BuOH adsorbed on dried amorphous SiO2, with strained, exposed Si and 1.4 free OH per nm², coverage 0.69 per nm², intact / rev-vdW-DF2//r²SCAN+rVV10 (remark: the same calculation in r2SCAN+rVV10 missed its lab check; one small patch, and a learned potential made the glass; the surface is metastable, as it has a lower form) / E_ads (negative for stable adsorption): -1.49 eV